| Compound | Case | Functional | Remark | Result |
|---|---|---|---|---|
| interstitial Si near the interface of SiO2 on Si(001) (model 3) | depth 2.3 Å in amorphous SiO2 measured from interface 1, bonds to 2 O and 2 Si in the +2 charge state and to 3 Si in the -2 state | r²SCAN | one site in one model; one charge is only metastable; its depth differs with its charge; the same calculation in HSE06 missed its lab check | -1/-2 trap level above the silicon valence band edge 1.93 eV |
| W_Si near the Si4O5N2/Si(001) interface | interface 2, depth 1.4 Å into a-Si4O5N2, CN(N) = 1, CN(O) = 3 | HSE06 | one site in one model; one charge is only metastable; includes a wider rearrangement of the stack; its rebonding leaves an atom further out short of a bond; this method missed its lab check | -1/-2 trap level above the silicon valence band edge 1.54 eV; depth of the (-1/-2) transition level below the Si conduction band edge -0.42 eV; defect level (-1/-2) above EV of a-Si4O5N2 3.80 eV; (-1/-2) charge transition level below the CBM of amorphous Si4O5N2 2.20 eV |